Calculations on RuRh3 (space group I4/mmm) with PET-OMat-S (machine-learned potential) yield a second-order elastic constant C44 of 189.3 GPa, a Poisson's ratio (Voigt–Reuss–Hill average) of 0.252, a longitudinal sound velocity vl (polycrystalline) of 6.160 km s⁻¹, an isotropic aggregate VS of 3.548 km s⁻¹ and a Debye temperature ΘD from the average sound velocity of 487.2 K. Measurements on Rh0.75Ru0.25 (alloy, Fm-3m) find a Debye temperature of 396.9 K (calorimetric, from 1.4 to 4.2 K data, low-temperature specific heat).
Calculations on chalcopyrite AgInS2 with BEEF-vdW yield a second-order elastic constant C44 of 20.04 GPa, a Poisson's ratio (Voigt–Reuss–Hill average) of 0.364, a longitudinal sound velocity vl (polycrystalline) of 3.780 km s⁻¹, an isotropic aggregate VS of 1.747 km s⁻¹ and a Debye temperature ΘD from the average sound velocity of 198.0 K. As measured, it has a Debye temperature of 201 K (chalcopyrite).
Calculations on TiNb2Mo5 (space group I4/mmm) with PET-MAD-S 1.6 (machine-learned potential) yield a second-order elastic constant C44 of 54.42 GPa and a Poisson's ratio (Voigt–Reuss–Hill average) of 0.323.
With PET-OMat-S (machine-learned potential), we obtain for Sc4NbCo5 (space group P4/mmm) a second-order elastic constant C44 of 54.25 GPa, a Poisson's ratio (Voigt–Reuss–Hill average) of 0.300, a longitudinal sound velocity vl (polycrystalline) of 5.521 km s⁻¹, an isotropic aggregate VS of 2.948 km s⁻¹ and a Debye temperature ΘD from the average sound velocity of 395.7 K.